Y₃Si₅/GaP(110) stack
functional: r2SCAN
specific interfacial energy: 0.517 J/m2

Ru(0001) on ZrO2(001) (baddeleyite structure)
functional: r²SCAN+rVV10 with HSE06 band edges
Schottky barrier Φ_n: 1.55 eV

Rh(111) on KCl(001) (rock salt structure)
functional: r²SCAN+rVV10 with HSE06 band edges
Schottky barrier Φ_n: 2.86 eV

tetragonal CuInS₂(110)/cubic KTaO₃(110) heterojunction
functional: r²SCAN+rVV10 with HSE06 band edges
valence band discontinuity ΔE_v (positive if higher in CuInS₂): 2.62 eV
conduction band discontinuity ΔE_c (positive if higher in CuInS₂): 0.377 eV